{"formula": "CNV2", "sg": "P-3m1", "case": "ferromagnetically ordered", "xc": "DFT (PBEsol)", "electronic DOS in a window of about ±0.4 eV centered on the Fermi energy [states/eV per atom]": 0.703, "near-E_F spin polarization [%]": -4.55, "maximum local spin moment [μ_B]": 0.308}
{"formula": "TiNbVN3", "sg": "P-6m2", "case": "P-6m2 order with 0% unlike pairs", "xc": "MS2", "electronic DOS in a window of about ±0.4 eV centered on the Fermi energy [states/eV per atom]": 0.436}
{"formula": "C6Si5Ta", "sg": "P3m1", "case": "under biaxial strain of +1% in the (0001) plane", "xc": "DFT (PBE)", "electronic DOS in a window of about ±0.4 eV centered on the Fermi energy [states/eV per atom]": 0.176, "total energy per atom referenced to zero strain [meV/atom]": 3.137, "average in-plane stress (σ_xx + σ_yy)/2 (tensile > 0) [GPa]": 5.011}
{"formula": "GaMn3N", "sg": "Pm-3m", "case": "ferromagnetically ordered", "xc": "SCAN", "electronic DOS in a window of about ±0.4 eV centered on the Fermi energy [states/eV per atom]": 0.671, "near-E_F spin polarization [%]": -44.26, "maximum local spin moment [μ_B]": 2.938, "experimental value": "GaMn3N (cubic, Pm-3m): ordered moment 2.34 μB (for Mn, 4.2 K)"}
{"formula": "MnO4Ti2", "sg": "Fd-3m", "xc": "DFT-LDA", "electronic DOS in a window of about ±0.4 eV centered on the Fermi energy [states/eV per atom]": 0.579, "near-E_F spin polarization [%]": -30.81, "maximum local spin moment [μ_B]": 4.144}
{"formula": "B5P6Sb", "sg": "Amm2", "case": "constrained to the AlB5P6 lattice", "xc": "optB88-vdW", "electronic DOS in a window of about ±0.4 eV centered on the Fermi energy [states/eV per atom]": 0.281}
{"formula": "Bi8Se3P", "sg": "P3m1", "xc": "r2SCAN+D3(BJ)", "electronic DOS in a window of about ±0.4 eV centered on the Fermi energy [states/eV per atom]": 0.512}
{"formula": "Co8NbTa3", "sg": "R3m", "xc": "r2SCAN+rVV10", "electronic DOS in a window of about ±0.4 eV centered on the Fermi energy [states/eV per atom]": 0.993, "near-E_F spin polarization [%]": 1.45, "maximum local spin moment [μ_B]": 1.478}
{"formula": "Al8MoTi3", "sg": "Amm2", "case": "uniaxial [100] strain of +0.75%", "xc": "DFT (PBEsol)", "electronic DOS in a window of about ±0.4 eV centered on the Fermi energy [states/eV per atom]": 0.564, "total energy per atom referenced to zero strain [meV/atom]": 0.360, "σ_uniaxial (tensile > 0) [GPa]": 1.198}
{"formula": "MoO6Re", "sg": "P6/mmm", "xc": "WC", "electronic DOS in a window of about ±0.4 eV centered on the Fermi energy [states/eV per atom]": 0.236}
{"formula": "Hf2Zr2Ti3N7", "sg": "R3m", "case": "+1.5% biaxial strain in the (0001) plane", "xc": "DFT-LDA", "electronic DOS in a window of about ±0.4 eV centered on the Fermi energy [states/eV per atom]": 0.351, "average in-plane stress (σ_xx + σ_yy)/2 (tensile > 0) [GPa]": 7.172}
{"formula": "CN7Ti4V4", "sg": "Amm2", "xc": "BLYP", "electronic DOS in a window of about ±0.4 eV centered on the Fermi energy [states/eV per atom]": 0.612, "near-E_F spin polarization [%]": 14.11}
{"formula": "CoFe3MnNi3", "sg": "Pmm2", "case": "under 6 GPa", "xc": "WC", "electronic DOS in a window of about ±0.4 eV centered on the Fermi energy [states/eV per atom]": 1.161, "near-E_F spin polarization [%]": -30.62, "maximum local spin moment [μ_B]": 2.815}
{"formula": "InLiO", "sg": "P4_222", "case": "under 8 GPa", "xc": "DFT (PBE)", "electronic DOS in a window of about ±0.4 eV centered on the Fermi energy [states/eV per atom]": 0.314}
{"formula": "O2V", "sg": "Imma", "case": "opposite spins on successive (010) layers", "xc": "DFT (PBEsol)", "electronic DOS in a window of about ±0.4 eV centered on the Fermi energy [states/eV per atom]": 0.705, "maximum local spin moment [μ_B]": 0.385, "energy relative to the solution obtained from ferromagnetic initial spins [meV per V atom]": 111.4}
{"formula": "Hf4S2Se3Te3", "sg": "P3m1", "case": "uniaxial [1-100] strain of -2%", "xc": "DFT-LDA", "electronic DOS in a window of about ±0.4 eV centered on the Fermi energy [states/eV per atom]": 0.226}